First-principles data

When an Al substitutional on Ge (Al_Ge) in α-quartz GeO₂ (space group P3₁21) (charge +1, spin 1, about C2 symmetry, nucleus: Ge with 4 O at 1.72 to 1.75 Å, 3.76 Å from the atom with the most spin, mean of 2 alike) is calculated with DD-PBE0 on HSE06 geometries, the ⁷³Ge NQCC (eQV_zz/h) is 12.0 MHz and the integrated spin magnetization in the atom's Voronoi volume is 0.000 electrons.